Computed values

Within r2SCAN+rVV10, a 3-atom Bi cluster on the bare MgO(100) surface (unreacted adsorbed state) (remark: this method missed its lab check; the heaped form may be barely stable, or a saddle; the flat form isn't level) is found to have a total energy difference, heaped or upright configuration minus flat-lying configuration of 0.48 eV. Within r2SCAN with HSE06 band edges, potassium in an interstitial position in luzonite Ga3AlAs4 (P-43m) (alloy with an ordered atomic arrangement) (remark: the carriers may be the host's own; a lower state may be missing; a further charge may be stable) is found to have a single stable charge state of the dopant of 1 e. Within r2SCAN+rVV10, the reaction Si-O + H2 → Si-H + H-O of one molecule with one Si-O bond in amorphous SiO2 of low density (at one 1.62 Å bond picked for a low transition state, with the attacked Si bonded to 4 O, and the leaving O to 2 Si at an angle of 129° to the bond) (remark: barely checked against measurements; the glass is a bond-switching model; probably about 0.2 eV too low, to judge by coupled cluster on molecules) is found to have a reaction barrier measured from the free molecule and the empty glass of 2.06 eV and an activation energy Ea from the lowest-energy pre-reaction state at the bond of 2.14 eV. Within PBEsol, Cu diffusion along the Σ13 (31-40)[0001] symmetric tilt grain boundary in hcp Ru (remark: the same calculation in r2SCAN missed its lab check) is found to have a relative stability of substitutional Cu (energy above the lowest-energy Cu state there) of 0.00 eV, a relative stability of the Cu_Ru–V_Ru pair (energy above the most stable Cu state there) of 1.27 eV and a Cu interstitial(cy) energy relative to the Cu ground-state configuration there of 1.53 eV.